Computed values

When AlVC₂ [P3m1] (-1% biaxial strain in the (0001) plane) is calculated with DFT (LDA), the computed energy gap is 0.00 eV.
When TaWCSi [R3m] (+1% biaxial strain in the (0001) plane) is calculated with DFT-PBE, the computed energy gap is 0.00 eV.
When beta-Si₃N₄ [P6₃/m] (started as P63) is calculated with DFT-r2SCAN, the computed energy gap is 4.97 eV. Experimentally, Si3N4 (amorphous) has a band gap of 5.0 eV (stoichiometric).
When In₂HfZrSi₂ [P-3m1] is calculated with DFT (LDA), the computed energy gap is 0.00 eV.
We ran HSE06@PBE on AgAsNF [R3m] (on the lattice of NaAsNF) and found that its computed energy gap is 1.47 eV.
When Ag₅FBr₄ [I4/mmm] (at 3 GPa) is calculated with DFT-r2SCAN, the computed energy gap is 0.51 eV.
When SnSi₁₁ [P3m1] is calculated with SCAN, the computed energy gap is 0.00 eV.
We ran DFT-r2SCAN on AlB₃N₂P₂ [P3m1] (-2.4% biaxial strain in the (0001) plane) and found that its computed energy gap is 0.00 eV.